Simulation summary

Task: estimate the DFT (r2SCAN) result for a Zn atom (bonded to 3 O; 2.56 Å from the defect) at an O vacancy holding two H (charge +2; as one H on metal and a hydroxyl; the missing O was bonded to 1 Ga and 2 Zn; nearest metals Ga at 1.8 Å, Zn at 2.5 Å, Zn at 2.8 Å, In at 3.1 Å and Ga at 3.7 Å) in amorphous InGaZnO4 with a low mass density of 4.75 g cm⁻³ (remark: such values missed their lab check; a learned potential made the glass).
Answer: C_Q(⁶⁷Zn) 54.2 MHz and electric field gradient asymmetry parameter 0.32